Task: estimate the r2SCAN result for La2Ni4Ga3 (Cmce).
Answer: absorption of a small sphere in water (400 to 700 nm) 15 μm²/μm³ and absorption of a small sphere in water (700 to 1350 nm) 5.2 μm²/μm³

Q: What does r2SCAN give for the hafnium iridium boride Hf₂IrB₂ (P4/mbm)?
A: The shear modulus is 177 GPa, the Young's modulus is 428 GPa, the Poisson ratio is 0.21, the density is 14.8 g/cm³, the hydrostatic bulk modulus is 245 GPa and the universal anisotropy index is 0.06.

Q: What does r2SCAN give for the calcium palladium phosphide Ca₂Pd₆P₃ (P6̄2m)?
A: The states at the Fermi level is 0.24 per eV per atom.

Q: What does r2SCAN give for the Y-Ti-Au-Al compound Y₂TiAu₃Al₄ (P4̄m2)?
A: The electrons per atom (filled shells, Al 3p) is 2.5 and the band centre from the Fermi level (filled shells, Al 3p) is -2.95 eV.

Task: estimate the r2SCAN result for YPt2CuAl (I-4m2).
Answer: shear modulus 30.6 GPa, Young's modulus 85.5 GPa, Poisson ratio 0.40, density 10.7 g/cm³, hydrostatic bulk modulus 133 GPa and universal anisotropy index 0.34

Task: estimate the r2SCAN result for half-Heusler MgAgAs.
Answer: absorption of a small sphere in water (400 to 700 nm) 8.8 μm²/μm³ and absorption of a small sphere in water (700 to 1350 nm) 2.0 μm²/μm³

Q: What does HSE06 give for C₆H₁₂N₂O₃ (P1̄)?
A: The calculated band gap is 6.12 eV.

Task: estimate the r2SCAN result for Y2Ga3Al (Cm).
Answer: volume 20.3 Å³/atom